Calculated properties

SeF₄ in P2₁2₁2₁
functional: HSE06
theoretical energy band gap: 6.11 eV

InSb₇(PO₄)₈ in Cm
functional: G0W0 with spin-orbit coupling
theoretical energy band gap: 5.06 eV

BaHgGeTe4 in Ama2
functional: HSEsol
theoretical energy band gap: 1.03 eV

AsS₂ in C2/m
functional: HSE06
theoretical energy band gap: 1.62 eV